Computed values

Q: What does HSE06 ΔSCF give for a Si atom (bonded to 1 O at 1.68 Å and 3 Si at 2.30 to 2.33 Å; 3.9 Å from the defect's centre; 1.1 Å into the Si from the interface) at a Si vacancy (charge -1; spin moment 1 μB; 1.0 Å into the Si from the interface) in a stack of (110)Si/SiO2 structure (remark: atoms' shifts narrowly missed their lab check; one small model of the interface; the mean of any spin-split line; the frozen core made Si's shifts 12% too large in test molecules)?
A: The XPS binding-energy shift of Si 2p from the same atom's defect-free value is -0.53 eV.